DFT results

According to r2SCAN, Pca21-phase HfO2 with Ce on 6.25% of cation sites, the Ce dopants taking adjacent cation planes normal to the polar phase's c axis in succession (stress-free, Hf30Ce2O64 cell) (remark: not checked against measurements) has a BH of 217 GPa and a G_VRH of 112 GPa. At the ωB97M-V/SMD//B3LYP-D4 level, the aqueous cleavage of the Si-O bond of SiH(OSiH3)2-OSiH3 (a cluster model of hydrogen silsesquioxane) by HF (3 further explicit waters, etchant at 1 mol/L, associative path) (remark: this method missed its lab check) shows a largest free energy barrier at 25 °C measured from the reactants or any preceding minimum of 59.9 kJ mol⁻¹, a log10 of the per-bond transition state theory rate in s⁻¹ at 25 °C in 1 M etchant of 2.3 and a log10 of the bimolecular Eyring rate constant per bond (L mol⁻¹ s⁻¹, 25 °C, dilute limit) of 2.3.